* dication [Ce(C₆H₁₂NO₄)(H₂O)₄]²⁺ in water, distorted dodecahedral, doublet, ligand bound by 2 alcohol OH, 1 amine N and 1 carboxyl O, protonated at coordinated alcohol O ×2; ligand, in any protonation state: bicinate: ωB97M-V/SMD//B3LYP-D4 with no outer waters IAO net charge q(Ce) 1.50 e, intrinsic atomic orbital charge on the bicinate ligand -0.17 e, mean IAO charge of the aqua ligands 0.17 e, q_IAO(most positive H) 0.431 e, spin density condensed to the cerium atom 1.01